Formula; System; Method; Remark; A_iso(²⁹Si) [MHz]; Anisotropic ²⁹Si hyperfine constant b (A∥ = a + 2b) [MHz]
silicon; complex of a substitutional Al atom and a substitutional Pt atom, charge 0, spin 1/2, about C1 symmetry, nucleus: Si with 4 Si at 2.35 to 2.36 Å, 3.78 Å from the atom with the most spin; DD-PBE0 on HSE06 geometries; the isotropic part lacks core polarization; -15.3; -3.50